First-principles data

[PET-OMAD-S (machine-learned potential)] ZnIrScY (No. 216): ΔEf = -0.64 eV atom⁻¹
[PBEsol] MgSc3Au2 (P4/mmm): ΔEf = -0.57 eV atom⁻¹
[LDA] Ti5HfN5 (No. 12) (remark: doubtful: it includes the strain energy of another functional's geometry): ΔEf = -2.07 eV atom⁻¹
[SevenNet-0 (machine-learned potential)] MnW4 (No. 87): ΔEf = -0.12 eV atom⁻¹
[rVV10] TaW4S8Se2 (Cm): ΔEf = -0.86 eV atom⁻¹
[MACE-MPA-0 (machine-learned potential)] Co7Ru5 (No. 156): ΔEf = 0.11 eV atom⁻¹
[SG4] ordered Ti3Mo0.5W1.5Rh (No. 107): ΔEf = -0.29 eV atom⁻¹
[MS2] Sr2NH (No. 227): ΔEf = -0.69 eV atom⁻¹
[SevenNet-0 (machine-learned potential)] Ga2CaAs2O7 (No. 155): ΔEf = -1.86 eV atom⁻¹
[r²SCAN] Ge2Si2C (No. 44): ΔEf = 0.39 eV atom⁻¹
[PBEsol] RuMnP4 (No. 10): ΔEf = -0.61 eV atom⁻¹
[PBEsol] ordered Ta0.75Nb0.25Pt2 (No. 71): ΔEf = -0.73 eV atom⁻¹